DFT results

hexagonal CoCu(11-20) (space group P-6m2), film thickness 4.9 Å
functional: GGA-PBE
remark: doubtful
spin polarization ratio near the Fermi energy: -68.35 %